Computed values

crystal & case & functional & N-O distance in the transition state (breaking bond) [Å] & magnitude of the transition state's imaginary frequency (rigid slab) [cm-1] & net Bader charge on the adsorbate in the transition state [e] & zero-point correction to the forward barrier [eV] \\
\hline
N2O* → N2* + O* on Ru(0001) precovered with 0.6 cymene nm⁻² & 1.59 nm² cell, cymene: p-cymene & rev-vdW-DF2 & 1.47 & 43 & -1.28 & -0.01 \\